Computed values

MnPbTeO6 (P312)
functional: r2SCAN
remark: not the ground state
net spin moment: 0.33 Bohr magnetons per atom

CdCr2VO6 (R3), R3 order with 75% unlike pairs
functional: PBEsol
net spin moment: 0.70 Bohr magnetons per atom

FeIr3Ga2 (P4/mmm)
functional: HLE17
net spin moment: 0.70 Bohr magnetons per atom

Ca3Fe2O4Cl2 (I4/mmm)
functional: BEEF-vdW
net spin moment: 0.60 Bohr magnetons per atom